Calculated properties

r2SCAN ΔSCF on r2SCAN+rVV10 geometries predicts that a surface Zn atom (bonded to 3 O, and to O of the adsorbate; 1.6 Å below the adsorbate-free surface's top heavy atom) beside intact adsorbed Si(OEt)4 on bare amorphous InGaZnO4 (coverage 0.86 per nm²) (remark: its lab check passed, but had no case like this; one small patch, and a learned potential made the glass; its calibration, in a metal, may not carry over; at best metastable, as a reacted form is lower) has a Zn 2p3/2 binding energy (referenced to the vacuum level of the adsorbate-free surface, calibrated to one measured line) of 1027.34 eV.